At the r2SCAN level, fluorine in an interstitial position paired with a fluorine-on-oxygen substitution in baddeleyite-type hafnia (charge 0, on the O site with 3 Hf at 2.04 to 2.14 Å, atom: Hf with 6 O at 2.04 to 2.29 Å and 2 F at 2.27 to 2.47 Å, 2.3 Å from the defect) shows a ground-state partial charge on hafnium from Bader analysis of 2.68 e and a Δq_Bader(Hf) relative to the pristine bulk of 0.03 e.